Computed values

| Crystal | Symmetry | Case | Method | Remark | CBM effective mass [m₀] |
|---|---|---|---|---|---|
| Cs2TeCl4Br2 | I4/mmm, #139 | - | PBEsol | - | 0.52 |
| NaAg2AlCl6 (sodium silver aluminum chloride) | Fm-3m, #225 | - | PBEsol | - | 0.35 |
| Sc4Cu4Se7S | Imm2, #44 | same cell size and shape as Cu4In4Se7S | AK13 | doubtful | 0.75 |
| Al3GaO4 | C2 | +2% biaxial strain in the (001) plane | vdW-DF | doubtful | 0.95 |
| KAlSe2 (potassium aluminum selenide) | I4/mcm, #140 | +1.2% biaxial strain parallel to (001) | PBEsol+D3(BJ) | doubtful | 0.22 |
| CdHgZn3S5 (cadmium mercury zinc sulfide) | R3m, #160 | - | PBEsol | - | 0.11 |
| BaBi2O6 (barium bismuth oxide) | P-31m, #162 | - | TASK | - | 0.62 |
| ZnPb4Se4Te | Cm, #8 | same cell size and shape as Pb4SnSe4Te | LAK | - | 0.44 |
| C8H12S4 | P-1, #2 | under 3 GPa pressure | mBEEF | - | 1.83 |
| Cs2HgSe2 (cesium mercury selenide) | C2/m, #12 | same cell size and shape as Cs2HgPo2 | mTASK | doubtful: a control may not isolate what it is meant to, or may not be quite as described | 0.92 |
| Na4BaAs2 (sodium barium arsenide) | R-3m, #166 | - | PBEsol | - | 0.08 |
| cubic double perovskite barium yttrium niobate | - | +1% uniaxial deformation along [111] | WC | doubtful | 0.67 |